Computed values

At the PET-OMAD-S (machine-learned potential) level, AlB2AsPSb [Cm] shows an E_form of 0.06 eV/atom.